Calculated properties

Within r²SCAN, a (010) slab of ZnBeTe2 (t_film ≈ 8 Å, surface ∥ parent {11-20}_hex, S replacing the outermost Te) is found to have an ionization potential of 5.83 eV. Within HSE06+D3, a sheet of ZrSn2Se6 (P-31m) (1 layer) is found to have an ionization potential of 6.73 eV. Within r²SCAN, the (001) SrPO3F surface (P2_1/c, No. 14) (10.3 Å thick) is found to have an ionization potential of 7.10 eV. Within r²SCAN, the (010) surface of FeBi2SnO6 (P21/c) (9.0 Å film) is found to have an ionization potential of 4.47 eV. A 2D sheet of LuOBr (R-3m, No. 166) (thickness 1 layer) was studied in MS0, where its ionization potential equals 7.45 eV. the (100) Zn2HgMg2Se5 surface (I-4m2, No. 119) (4.1 Å thick) was studied in PBEsol, where its ionization potential equals 5.59 eV. A 2D sheet of Sn2S3Te was studied in r²SCAN, where its ionization potential equals 6.23 eV. The (001) surface of Sr3SiO (Pnma) (10.6 Å film) was studied in r²SCAN, where its ionization potential equals 1.90 eV. A 2D sheet of HfTeSe4 (C2/m, No. 12) (thickness 1 layer) was studied in optB88-vdW, where its ionization potential equals 5.90 eV. Within HISS+SOC, the (010) surface of BaLaAgS3 (P21/m) (8.5 Å film) is found to have an ionization potential of 5.44 eV. Within LDA, the (001) GeSi3 surface (Pmmn, No. 59) (film thickness: 5.5 Å, termination: H) is found to have an ionization potential of 5.34 eV. Within LDA, a (11-20) slab of NaKGe2As2 (thickness ≈ 8 Å) is found to have an ionization potential of 3.19 eV. Within HSE06, the (100) surface of LiBaGaP2 (C2/m) (10.8 Å film) is found to have an ionization potential of 3.68 eV. Within WC, the (001) surface of CsHg2InSe4 (I222) (13.8 Å film) is found to have an ionization potential of 5.56 eV. Within PBEsol, the (100) Sn2BaRb2Se4 surface (C2/m, No. 12) (8.1 Å thick) is found to have an ionization potential of 4.78 eV. Within r²SCAN, the neutral Zr vacancy (VZr) in a sheet of SnZrS4 (36-atom supercell) (remark: doubtful) is found to have an ionization potential of 6.63 eV.